Within OFR2, a Si-on-In substitution (next to 2 N) in AsIn4N3 (Pmm2) (1 in 16) is found to have a density of states within about 0.4 eV of the Fermi energy of 0.082 states/eV per atom.